Simulation summary

Sc₂IrAgAl₄ (Amm2), (010) plane strained biaxially by -0.5%; MACE-MPA-0 (machine-learned potential); average volume per atom: 18 Å³/atom